tetragonal tantalum arsenide (101) deposited on rhombohedral cesium dichloroiodide (11$\bar{2}$0) was studied in r²SCAN+rVV10, where its shortest interatomic distance across the interface equals 2.30 Å and its interface dipole potential step ΔV equals -0.0362 eV. Within r²SCAN+rVV10, orthorhombic calcium titanate (010) deposited on monoclinic AlGa$_3$N$_4$ (010) [wurtzite (11-20)] is found to have a work of separation per unit area of 2.60 J/m², a shortest interatomic distance across the interface of 1.90 Å and an interface dipole potential step ΔV of 0.0302 eV.